{"compound": "h-BN", "space_group": "P63/mmc", "system": "sheet, 2 layers", "method": "r²SCAN+rVV10", "energy of cleavage [J/m²]": 0.40}
{"compound": "FeSi-type RuGe", "system": "palladium-on-ruthenium substitution, 1 in 16", "method": "SOGGA", "calculated gap between the highest occupied and lowest unoccupied levels [eV]": 0.000}
{"compound": "tetragonal ZrTaNb2", "space_group": "P4/mmm, no. 123", "system": "neutral zirconium vacancy defect, 32-atom cell, from the pure elements", "method": "r²SCAN+D3(BJ)", "energy of formation [eV]": 2.79}
{"compound": "orthorhombic Cd2GeAs4", "space_group": "Pnma, no. 62", "system": "vanadium-on-cadmium substitution, 1 in 8", "method": "r²SCAN+D3(BJ)", "ΔE_sub [eV]": 0.27}
{"compound": "tetragonal MnFe2CoNi2", "space_group": "P4/mmm, no. 123", "system": "(110) face, 5.2 Å film", "method": "DFT-LDA", "workfunction [eV]": 4.70}
{"compound": "tetragonal La8IrPt5", "space_group": "I-4, no. 82", "system": "neutral lanthanum vacancy defect (next to 3 Pt), 28-atom cell", "method": "HSE06 hybrid DFT", "N(E) within ~0.4 eV of EF [states/eV per atom]": 0.590}
{"compound": "cubic MgZnCo4S8", "space_group": "F-43m, no. 216", "method": "GW (G₀W₀@r²SCAN)", "calculated largest gap near EF [eV]": 1.775, "calculated gap between the highest occupied and lowest unoccupied levels [eV]": 1.775}
{"compound": "tetragonal MoCr4", "space_group": "I4/m, no. 87", "system": "(100) face, 16.1 Å film", "method": "r2SCAN meta-GGA", "mean NN distance [Å]": 2.436, "slab thickness d between the centres of the outermost atoms [Å]": 15.06, "minimum nearest-neighbour distance [Å]": 2.288}
{"compound": "monoclinic Cd2HgSSeTe", "space_group": "C2, no. 5", "method": "PET-OMat-S (machine-learned potential)", "shear modulus (VRH average) [GPa]": 14.54, "Young's modulus (Voigt–Reuss–Hill average) [GPa]": 39.07, "maximum zone-centre vibrational frequency of the computational cell [cm^-1]": 243.9, "enthalpy of mixing ΔH_mix from the Imm2 end members Cd3SSeTe and Hg3SSeTe [meV/atom]": -6.495, "νH": 0.344, "longitudinal sound speed in the polycrystalline material [km/s]": 3.202}
{"compound": "LaPd4ZnAl2", "space_group": "R-3m", "system": "neutral La-on-Al antisite, 32-atom cell, from the pure elements", "method": "vdW-DF-C09", "remark": "doubtful: it includes the strain energy of another functional's geometry", "energy of formation [eV]": 0.89}
{"compound": "Sn2Ge3C", "space_group": "Imm2", "system": "(100) surface, 5.8 Å film", "method": "DFT-LDA", "calculated Eg [eV]": 0.00}
{"compound": "tetragonal CaRhIrSn2", "space_group": "P4/nmm, no. 129", "method": "DFT (PBEsol)", "ΔEf [eV/atom]": -0.54}